DFT results

Formula & Symmetry & Case & Functional & Remark & Result & measured \\
\hline
indium monophosphide (InP) & - & +2.4% strain along the [110] axis, no transverse cell relaxation & TPSS & - & hole eff. mass (directional harmonic avg.) 0.099 m₀ & unstrained InP (F-43m): hole mass 0.64 m_e (density-of-states) \\
CdZnSSe & P3m1 & - & DFT-PBEsol & - & hole eff. mass (directional harmonic avg.) 0.266 m₀ & - \\
cubic perovskite potassium trifluoromagnesate & - & - & PBEsol+D3(BJ) & doubtful & hole eff. mass (directional harmonic avg.) 2.393 m₀ & - \\
3C-carborundum & F-43m & -1.2% (001) biaxial strain & GFN1-xTB (tight binding) & doubtful & hole eff. mass (directional harmonic avg.) 0.727 m₀ & unstrained SiC (3C, F-43m): hole mass 0.45 m_e \\
PbCdSe2 & R-3m & - & DFT-PBEsol & doubtful: the gap is so narrow that the bands may be inverted & hole eff. mass (directional harmonic avg.) 0.411 m₀ & - \\
wurtzite magnesium monosulfide & P63mc & - & DFT-PBEsol & - & hole eff. mass (directional harmonic avg.) 0.644 m₀ & - \\
AlBP2 & P-4m2 & P = 5 GPa & DFT-r2SCAN & - & hole eff. mass (directional harmonic avg.) 0.318 m₀ & - \\
SnZnS2 & P-4m2 & - & SCAN & doubtful: the gap is so narrow that the bands may be inverted & hole eff. mass (directional harmonic avg.) 0.396 m₀ & - \\
caesium silver antimony chloride double perovskite & Fm-3m & - & GLLB-SC & - & hole eff. mass (directional harmonic avg.) 0.456 m₀ & - \\
K2CdCl4 & I4/mmm & - & WC & doubtful & hole eff. mass (directional harmonic avg.) 0.741 m₀ & - \\
antifluorite Rb2Se & Fm-3m & - & rSCAN & doubtful & hole eff. mass (directional harmonic avg.) 2.648 m₀ & - \\
Cu4IBr3 & P-43m & - & DFT-PBEsol & - & hole eff. mass (directional harmonic avg.) 0.390 m₀; G_VRH 13.82 GPa; Young's modulus E in the Hill approximation 38.13 GPa; largest normal-mode wavenumber at the simulation cell's Brillouin-zone center 167.7 1/cm; E_mix (ref. CuBr and CuI, both F-43m) 5.244 meV per atom; Poisson's ratio from the Hill-averaged bulk and shear moduli 0.379 & - \\
hexagonal lanthanum oxysulphide & - & +2.4% (0001) biaxial strain & PBE+D3(BJ) & - & hole eff. mass (directional harmonic avg.) 2.048 m₀; strain energy 12.17 meV per atom; avg. in-plane stress (+ = tension) 3.960 GPa & - \\
GaAl2PSb2 & Cm & - & DFT-PBE & doubtful & hole eff. mass (directional harmonic avg.) 0.162 m₀ & - \\
InAlP2 & P3m1 & -3% (0001) biaxial strain & DFT-PBEsol & - & hole eff. mass (directional harmonic avg.) 0.295 m₀; G_VRH 36.93 GPa; Young's modulus E in the Hill approximation 97.44 GPa; second-order elastic constant C11 144.3 GPa; second-order elastic constant C12 68.34 GPa & - \\
ScAlN2 & P-4m2 & - & DFT-PBEsol & - & hole eff. mass (directional harmonic avg.) 1.862 m₀ & - \\